First-principles data

Calculations on Os replacing Ta (Os_Ta) in tantalum mononitride in P-6m2, hexagonal with DFT-r2SCAN (remark: not checked against measurements) yield an Os impurity formation energy, referenced to bulk Os and bulk Ta of 4.96 eV.
With r2SCAN+rVV10 on rescaled r2SCAN geometries, we obtain for Br trapped at a vacancy of V in vanadium disilicide in P6222, hexagonal (4 V and 8 Si neighbouring Br, after migration of one Si from its own sublattice to that of V, energy to create the vacancy included, Br supplied by Br2 gas, V removed to a pure V reservoir) (remark: not checked against measurements) an E_sol (no ZPE) of 7.19 eV and a dissolution energy with r2SCAN zero-point correction of 7.21 eV.
With PBEsol on r2SCAN geometries, we obtain for Zn replacing Ta (Zn_Ta) in tantalum diboride in P6/mmm, hexagonal (remark: not checked against measurements) a Zn impurity formation energy, referenced to bulk Zn and bulk Ta of 2.90 eV.
Calculations on Hf replacing Al (Hf_Al) in AlOs in Pm-3m, cubic (chemical-potential range limited by precipitation of the pure elements or by vacancies forming spontaneously, without other compounds as competing phases) with PBEsol on r2SCAN geometries (remark: not checked against measurements) yield a solution energy of Hf under Os-rich conditions, relative to bulk Hf of -1.11 eV and a solution energy of Hf under Al-rich conditions, relative to bulk Hf of -0.40 eV.